Simulation summary

Task: estimate the LDA on r2SCAN geometries result for slip by 1/2[1-10] on the (110) plane in Au in Fm-3m (remark: not checked against measurements).
Answer: γus (normal relaxation only) 403 mJ/m²

Q: What does r2SCAN meta-GGA give for Li on Zn's site at the I1 stacking fault on (0001) in ZnO in P63mc (charge -1)?
A: The Q_Bader(Li), site nearest the fault plane is 0.90 e, the nearest-neighbor distance of Li on the site nearest the fault plane is 1.975 Å, the Q_Bader(Li), far from the fault is 0.89 e and the nearest-neighbor distance of Li far from the fault is 1.974 Å.

Task: estimate the PW6B95-D3(BJ)//ωB97X-D3(BJ) result for the homogeneous gas-phase protolytic reaction between TiCl4 and HI producing TiCl3I and HCl (remark: the same calculation in ωB97M-V missed its lab check on transition metals' reaction enthalpies).
Answer: enthalpy of reaction at 298 K 7.7 kJ/mol

Q: What does r2SCAN meta-GGA give for Sn segregated to the coincidence interface between Mo(110) and TiN(001) (substituting for Mo 3.2 Å from the interface plane, one solute atom per 0.84 nm², matched at 12:10 surface cells, rotated by 26.2°, TiN strained by -1.9% and -4.1%) (remark: not checked against measurements; an idealized interface, with no sites tried inside the TiN)?
A: The E_seg relative to a substitutional site in bulk Mo (negative if bound) is -0.57 eV.

Q: What does LAK on r2SCAN geometries give for an O atom (bonded to 2 In and 1 Ga; 1.75 Å from the defect) at interstitial H (charge +1; as a hydroxyl; nearest metals Ga at 2.4 Å, In at 2.6 Å, In at 2.9 Å, In at 3.1 Å and In at 3.3 Å) in amorphous In-Ga-Zn-O (In:Ga:Zn = 10:1:1) (remark: such values missed their lab check; a learned potential made the glass; includes a lasting rearrangement of the glass; the sign means little, as η is near 1)?
A: The ¹⁷O quadrupole coupling C_Q (eQV_zz/h) is -2.90 MHz.

Task: estimate the GGA-PBEsol result for polar orthorhombic Hf0.5Zr0.5O2 (space group Pca2₁) ((111) film at 0% biaxial strain, one quasi-random Hf16Zr16O64 cell, uniform polarization reversal with the polar and spacer layers swapping roles) (remark: the same calculation in r2SCAN+rVV10 missed its lab check; another path to the same state is lower; real films switch at far lower fields).
Answer: theoretical intrinsic coercivity from the steepest slope of the polarization-reversal path, forward 14.7 MV/cm and intrinsic coercive field from the maximum slope of the switching path, backward 14.3 MV/cm

Q: What does rev-vdW-DF2 give for the reaction Ni(tmeda)Cl2* → Ni(CH3N(CH2)CH2CH2N(CH3)CH3)Cl2* + H* on Ni/Si-terminated NiSi(111) precovered with 2.6 Si per nm² (1.54 nm² cell, tmeda: tetramethylethylenediamine) (remark: this method missed its lab check on clean surfaces' barriers; an adsorbed state may be short-lived)?
A: The activation energy from the adsorbed reactant is 1.97 eV.

Task: estimate the r2SCAN+rVV10 result for Pca21-phase HfO2 doped with 6.25% La and 6.25% Sc (cation-site basis) and containing 3.12% compensating O vacancies (O-site basis) (stress-free, one quasi-random Hf28La2Sc2O62 cell, uniform polarization reversal with oxygen crossing the cation planes, through Pbcm) (remark: this method missed its lab check; real films switch at far lower fields).
Answer: theoretical intrinsic coercivity from the steepest slope of the polarization-reversal path, forward 17.9 MV/cm and intrinsic coercive field from the maximum slope of the switching path, backward 17.4 MV/cm

Task: estimate the HSE06 on r2SCAN geometries result for a Ga atom (bonded to 4 O; 3.05 Å from the defect) at an O vacancy (charge 0; the missing O was bonded to 1 In, 1 Ga and 1 Zn; nearest metals Zn at 1.7 Å, Ga at 1.7 Å, In at 2.5 Å, Ga at 2.6 Å and In at 2.9 Å) in amorphous InGaZnO4 (remark: such values missed their lab check; a learned potential made the glass; includes a lasting rearrangement of the glass).
Answer: ⁷¹Ga quadrupolar coupling constant C_Q 24.9 MHz

Q: What does ωB97X-D3(BJ) give for TS(HfI4 + SiH4 → Hf(SiH3)I3 + HI, gas-phase silylation) (singlet path)?
A: The bond-forming H···I distance is 1.66 Å and the Mayer bond order (MBO) of the H–I bond being formed is 0.77.

Task: estimate the PBEsol at r2SCAN's lattice result for a nearest-neighbor C_O–C_O pair in monoclinic HfO2 in P2_1/c (charge -2, at a 4-fold site of O and a 3-fold site of O, C1 symmetry).
Answer: d(C–C) at the defect 1.539 Å

Task: estimate the r2SCAN-D4//ωB97X-D3(BJ) result for the gas-phase dissociation GeH(NMe2) → Ge(NMe2) + H (remark: not checked against measurements).
Answer: bond dissociation energy at 0 K 2.87 eV

Task: estimate the CCSD(T)//ωB97X-D3(BJ) result for electron-impact production of Br⁺ from gaseous PdBr with neutral Pd and 2 free electrons in the final state (remark: not checked against measurements; includes a large, rough spin-orbit shift).
Answer: thermochemical threshold at 0 K 14.09 eV

Q: What does PW6B95-D3(BJ)//ωB97X-D3(BJ) give for the product-side complex in the gas-phase protolytic ligand exchange MoF5 + HCl → MoClF4 + HF (doublet) (remark: not checked against measurements)?
A: The enthalpy relative to the separated reactants at 298 K is -27.6 kJ/mol.

Q: What does PBE0-D3(BJ)/SMD//B3LYP-D4 give for the aqueous cleavage of the Al-O bond of Al(OH)2(H2O)-OSi(OH)3 (a cluster model of a silicate of Al) by Cl⁻ (3 further explicit waters, etchant at 1 mol/L, a path on which the metal first binds the new group) (remark: this method missed its lab check; the change with temperature is unreliable; the metal has fewer neighbors than in many solids, so may react far more easily than its film; the metal may hold too few waters; ωB97M-V's barriers on metals are below measured ones; forms with a further bridge, which can be much lower, were left out)?
A: The log10(k_Eyring/s⁻¹) per bond at 80 °C with 1 mol/L etchant is 3.7.

Task: estimate the B2GP-PLYP-D3(BJ)//ωB97X-D3(BJ) result for the gas-phase dissociative ionization e⁻ + TiF4(py) → TiF4 + pyridine⁺ + 2 e⁻ (py: pyridine) (remark: not checked against measurements).
Answer: thermochemical threshold at 0 K 10.03 eV